Calculated properties

Within DFT-PBEsol, cadmium mercury zinc selenide (CdHg2Zn2Se5) (R3m) (R3m order with 25% unlike pairs) is found to have a volume of 26 Å³ per atom.

BAl3N3Sb (P3m1) was studied in DFT-HSE06 (remark: doubtful: it includes the strain energy of another functional's geometry), where its formation energy equals -0.7 eV per atom.

Within DFT-r2SCAN, intermetallic MnGa2Al6 (P-62m) (+1% uniaxial strain along [0001]) is found to have a density of states within about 0.2 eV of the Fermi level of 0.318 states/eV per atom, an energy relative to the unstrained cell of 0.556 meV/atom and a uniaxial stress, positive in tension of 1.167 GPa.

Within DFT-HSE06, intermetallic TaMnNi2 (P4/mmm) (remark: doubtful: it includes the strain energy of another functional's geometry) is found to have a formation energy of 0.0 eV per atom.

Within SevenNet-0 (machine-learned potential), intermetallic Mn3PtNi4 (I4/mmm) (remark: doubtful: it relaxed to a cell whose proportions differ from the given one's by over 8%) is found to have a formation energy of -0.1 eV per atom.

Within TASK, scheelite-type YVO4 (I41/a) (remark: doubtful) is found to have a mean electron effective mass of 3.53 electron masses.

Within DFT-PBEsol, intermetallic MnRuZn4 (Immm) (remark: not the ground state) is found to have a calculated band gap of 0.0 eV.

Ga4SiC4 (P6_3mc) (+1.5% biaxial strain in the (0001) plane, other dimensions held) was studied in GLLB-SC, where its hole mass (harmonic mean over directions) equals 0.450 m_e.